First-principles data

Ge1 Mo1 Si3 V1 (Amm2, #38) | PBEsol | density of states within about 0.2 eV of the Fermi energy 0.368 states/eV per atom
Mo4 S1 Se1 Te6 (Pm, #6) | r²SCAN+D3(BJ) | average volume per atom 23.7 Å³/atom
intermetallic Ni₇AuIn₄ (P2/m, #10) | WC | density of states within about 0.4 eV of the Fermi energy 0.716 states/eV per atom
W₂ReO₉ (tungsten rhenium oxide) (P4/mmm, #123) | revPBE (remark: doubtful: it includes the strain energy of another functional's geometry) | formation enthalpy -1.83 eV/atom
YSc₂Ga₃N₆ (yttrium scandium gallium nitride) (C2/m, #12) | PBEsol | average volume per atom 11.3 Å³/atom
1T-hafnium(IV) selenide | GW (G0W0@PBE) | computed electronic band gap 0.96 eV; vs experimental value: band gap 1.1 eV
Li4 O10 Si2 Ti1 Zr1 (P4mm, #99) | LAK | average volume per atom 10.7 Å³/atom
ordered Sn₀.₁₂₅Si₀.₈₇₅ (P4̄3m, #215) | GW (G0W0@PBE) | computed Eg^dir 0.634 eV